r²SCAN predicts that Mg3Sc4O6N2 (space group I4/mmm) has an atomic volume of 11 Å³ per atom.

r²SCAN predicts that NbMoPS2 (space group Pnma) has an atomic volume of 18 Å³ per atom.

r²SCAN gives Cu7Sb2Te2 (space group P4mm) an atomic volume of 18 Å³ per atom.

r²SCAN+rVV10 gives Nb3Mo3TlIn2B6 (space group Pmmn) (no spin) an atomic volume of 14 Å³ per atom.